r2SCAN+rVV10 predicts that CsK2Cu3As2 [R-3m] has a magnetic moment of 0.00 μB per atom.
r2SCAN gives SnAlF₅ [C2/c] a magnetic moment of 0.00 μB per atom.
r2SCAN gives ordered Ge₀.₅Si₂.₅P₂ [C2/m] a magnetic moment of 0.00 μB per atom.
PBEsol predicts that SnInTe [P3m1] has a magnetic moment of 0.00 μB per atom.
r2SCAN+D4 predicts that AcAsS [P4mm] has a magnetic moment of 0.00 μB per atom.
r2SCAN predicts that LuBa₃Sb₂O₉ [C2/m] has a magnetic moment of 0.00 μB per atom.
r2SCAN+rVV10 gives Li2ZnSnSe4 [Pc] a magnetic moment of 0.00 μB per atom.
r2SCAN predicts that HfS₂ [R3̄m] has a magnetic moment of 0.00 μB per atom.
r2SCAN gives CaMgZn4 [F-43m] a magnetic moment of 0.00 μB per atom.
r2SCAN predicts that Cs2PtS2 [Immm] has a magnetic moment of 0.00 μB per atom.
r2SCAN gives Be₂LaN₂ [I4₁/amd] a magnetic moment of 0.00 μB per atom.
r2SCAN predicts that ThPS [Imma] has a magnetic moment of 0.00 μB per atom.